Q: What does r2SCAN give for V₃Mo₂Au in No. 123 (remark: metallic, and in good metals electrons carry most of the heat)?
A: The bulk-to-shear modulus ratio is 2.40, the longitudinal speed of sound is 5.51 km/s, the v_t is 2.85 km/s, the average speed of sound is 3.19 km/s, the Debye temp. is 386 K and the glass limit of κ_lat is 1.0 W/m·K.

Task: estimate the r2SCAN result for Sr2Zn4InGe3 in P-4m2 (remark: metallic, and in good metals electrons carry most of the heat).
Answer: bulk-to-shear modulus ratio 1.79, longitudinal speed of sound 4.20 km/s, v_t 2.37 km/s, average speed of sound 2.64 km/s, Debye temp. 285 K and glass limit of κ_lat 0.65 W/m·K

Task: estimate the r2SCAN+rVV10 result for In₂BiAs in No. 115 (remark: metallic, and in good metals electrons carry most of the heat).
Answer: bulk-to-shear modulus ratio 2.29, longitudinal speed of sound 3.38 km/s, v_t 1.78 km/s, average speed of sound 1.99 km/s, Debye temp. 185 K and glass limit of κ_lat 0.38 W/m·K

Q: What does r2SCAN+U give for K3Mn2F7 in I4/mmm?
A: The bulk-to-shear modulus ratio is 2.21, the longitudinal speed of sound is 5.27 km/s, the v_t is 2.80 km/s, the average speed of sound is 3.13 km/s, the Debye temp. is 372 K and the glass limit of κ_lat is 0.96 W/m·K.

Q: What does r2SCAN give for 3R-LiTiS₂ in No. 166?
A: The bulk-to-shear modulus ratio is 1.44, the longitudinal speed of sound is 6.48 km/s, the v_t is 3.89 km/s, the average speed of sound is 4.31 km/s, the Debye temp. is 506 K and the glass limit of κ_lat is 1.2 W/m·K.

Q: What does r2SCAN give for Zr₃Ti₃Ge₂P in No. 189 (remark: metallic, and in good metals electrons carry most of the heat)?
A: The bulk-to-shear modulus ratio is 1.55, the longitudinal speed of sound is 6.59 km/s, the v_t is 3.88 km/s, the average speed of sound is 4.30 km/s, the Debye temp. is 492 K and the glass limit of κ_lat is 1.2 W/m·K.

Q: What does r2SCAN+rVV10 give for TlNbO3 in R-3?
A: The bulk-to-shear modulus ratio is 2.13, the longitudinal speed of sound is 3.41 km/s, the v_t is 1.83 km/s, the average speed of sound is 2.05 km/s, the Debye temp. is 239 K and the glass limit of κ_lat is 0.61 W/m·K.

Q: What does r2SCAN+rVV10 give for LaInS₂ in No. 194?
A: The bulk-to-shear modulus ratio is 2.42, the longitudinal speed of sound is 3.82 km/s, the v_t is 1.97 km/s, the average speed of sound is 2.21 km/s, the Debye temp. is 215 K and the glass limit of κ_lat is 0.46 W/m·K.

Q: What does r2SCAN give for LaYAuZn in No. 216 (remark: metallic, and in good metals electrons carry most of the heat)?
A: The bulk-to-shear modulus ratio is 2.74, the longitudinal speed of sound is 3.55 km/s, the v_t is 1.76 km/s, the average speed of sound is 1.98 km/s, the Debye temp. is 201 K and the glass limit of κ_lat is 0.46 W/m·K.

Q: What does r2SCAN give for IrTeSe2 in P1?
A: The bulk-to-shear modulus ratio is 1.91, the longitudinal speed of sound is 3.37 km/s, the v_t is 1.87 km/s, the average speed of sound is 2.09 km/s, the Debye temp. is 214 K and the glass limit of κ_lat is 0.47 W/m·K.

Task: estimate the r2SCAN result for DyMoO₄F in No. 14.
Answer: bulk-to-shear modulus ratio 2.27, longitudinal speed of sound 5.06 km/s, v_t 2.66 km/s, average speed of sound 2.98 km/s, Debye temp. 369 K and glass limit of κ_lat 1.0 W/m·K

Task: estimate the r2SCAN result for AgPdF₆ in No. 2.
Answer: bulk-to-shear modulus ratio 2.41, longitudinal speed of sound 3.33 km/s, v_t 1.72 km/s, average speed of sound 1.93 km/s, Debye temp. 242 K and glass limit of κ_lat 0.67 W/m·K

Task: estimate the r2SCAN+rVV10 result for Be₂(BO₃)(OH)·H₂O in No. 1.
Answer: bulk-to-shear modulus ratio 1.60, longitudinal speed of sound 8.43 km/s, v_t 4.92 km/s, average speed of sound 5.46 km/s, Debye temp. 811 K and glass limit of κ_lat 2.5 W/m·K

Task: estimate the r2SCAN+rVV10 result for Cd2Ge2As3P in C2.
Answer: bulk-to-shear modulus ratio 2.05, longitudinal speed of sound 4.54 km/s, v_t 2.47 km/s, average speed of sound 2.75 km/s, Debye temp. 283 K and glass limit of κ_lat 0.63 W/m·K

Q: What does r2SCAN give for Zr₃Se₄ in No. 65 (remark: metallic, and in good metals electrons carry most of the heat)?
A: The bulk-to-shear modulus ratio is 2.06, the longitudinal speed of sound is 4.77 km/s, the v_t is 2.59 km/s, the average speed of sound is 2.89 km/s, the Debye temp. is 305 K and the glass limit of κ_lat is 0.70 W/m·K.

Task: estimate the r2SCAN result for Sc₄Ni₂IrZn in No. 166 (remark: metallic, and in good metals electrons carry most of the heat).
Answer: bulk-to-shear modulus ratio 2.24, longitudinal speed of sound 5.19 km/s, v_t 2.74 km/s, average speed of sound 3.07 km/s, Debye temp. 358 K and glass limit of κ_lat 0.91 W/m·K

Q: What does r2SCAN give for HfNb11 in Cmmm (remark: metallic, and in good metals electrons carry most of the heat)?
A: The bulk-to-shear modulus ratio is 6.77, the longitudinal speed of sound is 4.67 km/s, the v_t is 1.64 km/s, the average speed of sound is 1.86 km/s, the Debye temp. is 210 K and the glass limit of κ_lat is 0.64 W/m·K.

Q: What does r2SCAN give for ThMn₄Al₈ in No. 139 (remark: metallic, and in good metals electrons carry most of the heat)?
A: The bulk-to-shear modulus ratio is 1.28, the longitudinal speed of sound is 6.03 km/s, the v_t is 3.73 km/s, the average speed of sound is 4.12 km/s, the Debye temp. is 487 K and the glass limit of κ_lat is 1.2 W/m·K.

Q: What does r2SCAN give for Hf₃Ti₂In₄ in No. 12 (remark: metallic, and in good metals electrons carry most of the heat)?
A: The bulk-to-shear modulus ratio is 2.28, the longitudinal speed of sound is 4.09 km/s, the v_t is 2.15 km/s, the average speed of sound is 2.40 km/s, the Debye temp. is 261 K and the glass limit of κ_lat is 0.62 W/m·K.

Task: estimate the r2SCAN result for Y2RhGa in P21/m (remark: metallic, and in good metals electrons carry most of the heat).
Answer: bulk-to-shear modulus ratio 4.87, longitudinal speed of sound 3.97 km/s, v_t 1.59 km/s, average speed of sound 1.80 km/s, Debye temp. 190 K and glass limit of κ_lat 0.50 W/m·K

Q: What does r2SCAN+rVV10 give for Se₂S in No. 5?
A: The bulk-to-shear modulus ratio is 1.89, the longitudinal speed of sound is 2.84 km/s, the v_t is 1.58 km/s, the average speed of sound is 1.76 km/s, the Debye temp. is 177 K and the glass limit of κ_lat is 0.38 W/m·K.

Task: estimate the r2SCAN result for Ti₄VSiSb₂ in No. 140 (remark: metallic, and in good metals electrons carry most of the heat).
Answer: bulk-to-shear modulus ratio 1.73, longitudinal speed of sound 6.00 km/s, v_t 3.43 km/s, average speed of sound 3.81 km/s, Debye temp. 442 K and glass limit of κ_lat 1.1 W/m·K

Task: estimate the r2SCAN result for La₄Sn₂Sb in No. 122 (remark: metallic, and in good metals electrons carry most of the heat).
Answer: bulk-to-shear modulus ratio 1.89, longitudinal speed of sound 3.69 km/s, v_t 2.05 km/s, average speed of sound 2.29 km/s, Debye temp. 211 K and glass limit of κ_lat 0.42 W/m·K

Q: What does r2SCAN+rVV10 give for La8GeAs3Te4 in R-3m (remark: metallic, and in good metals electrons carry most of the heat)?
A: The bulk-to-shear modulus ratio is 1.77, the longitudinal speed of sound is 4.24 km/s, the v_t is 2.41 km/s, the average speed of sound is 2.67 km/s, the Debye temp. is 251 K and the glass limit of κ_lat is 0.50 W/m·K.

Task: estimate the r2SCAN result for TiPd in No. 123 (remark: metallic, and in good metals electrons carry most of the heat).
Answer: bulk-to-shear modulus ratio 2.60, longitudinal speed of sound 5.50 km/s, v_t 2.77 km/s, average speed of sound 3.11 km/s, Debye temp. 372 K and glass limit of κ_lat 0.99 W/m·K

Task: estimate the r2SCAN+rVV10 result for CaBiAuSe₃ in No. 11.
Answer: bulk-to-shear modulus ratio 2.42, longitudinal speed of sound 3.24 km/s, v_t 1.67 km/s, average speed of sound 1.87 km/s, Debye temp. 192 K and glass limit of κ_lat 0.44 W/m·K

Q: What does r2SCAN give for Y2CoIrAl4 in Amm2 (remark: metallic, and in good metals electrons carry most of the heat)?
A: The bulk-to-shear modulus ratio is 1.95, the longitudinal speed of sound is 5.26 km/s, the v_t is 2.90 km/s, the average speed of sound is 3.24 km/s, the Debye temp. is 365 K and the glass limit of κ_lat is 0.88 W/m·K.

Q: What does r2SCAN give for PuCoC₂ in No. 38 (remark: metallic, and in good metals electrons carry most of the heat)?
A: The bulk-to-shear modulus ratio is 1.72, the longitudinal speed of sound is 5.19 km/s, the v_t is 2.97 km/s, the average speed of sound is 3.30 km/s, the Debye temp. is 425 K and the glass limit of κ_lat is 1.2 W/m·K.

Q: What does r2SCAN give for ZrMn₆Sn₆ in No. 191 (remark: metallic, and in good metals electrons carry most of the heat)?
A: The bulk-to-shear modulus ratio is 1.30, the longitudinal speed of sound is 4.29 km/s, the v_t is 2.64 km/s, the average speed of sound is 2.91 km/s, the Debye temp. is 326 K and the glass limit of κ_lat is 0.75 W/m·K.

Task: estimate the r2SCAN result for Ti₂VFe in No. 123 (remark: metallic, and in good metals electrons carry most of the heat).
Answer: bulk-to-shear modulus ratio 1.97, longitudinal speed of sound 6.47 km/s, v_t 3.56 km/s, average speed of sound 3.97 km/s, Debye temp. 486 K and glass limit of κ_lat 1.3 W/m·K

Q: What does r2SCAN give for Mg₄Cu₂Ga₅ in No. 10 (remark: metallic, and in good metals electrons carry most of the heat)?
A: The bulk-to-shear modulus ratio is 2.13, the longitudinal speed of sound is 4.58 km/s, the v_t is 2.46 km/s, the average speed of sound is 2.75 km/s, the Debye temp. is 319 K and the glass limit of κ_lat is 0.80 W/m·K.

Q: What does r2SCAN give for langbeinite-type Cs₂Mg₂W₃O₁₂?
A: The bulk-to-shear modulus ratio is 1.43, the longitudinal speed of sound is 3.94 km/s, the v_t is 2.37 km/s, the average speed of sound is 2.62 km/s, the Debye temp. is 303 K and the glass limit of κ_lat is 0.73 W/m·K.